Calculated properties

Crystal & Space group & Functional & Result & experiment \\
\hline
trigonal RbY(SeO$_4$)$_2$ & P$\bar{3}$m1 & the Bethe-Salpeter equation (on r²SCAN's bands) & binding energy of the lowest singlet exciton by the Bethe-Salpeter equation 2.248 eV; height of the lowest singlet exciton above the lowest triplet 578.0 meV; best-polarised oscillator strength of the first bright exciton 0.205 per nm³; total oscillator strength of the first bright exciton 0.14 per nm³; separation of the lowest singlet from the first that isn't dark 0.000 meV; height of the first bright exciton above the lowest singlet 0.000 meV & - \\
rhombohedral gallium(III) fluoride (GaF$_3$) & R$\bar{3}$c & HSE06 & calculated band gap 7.75 eV & band gap 9.6 eV (rhombohedral) \\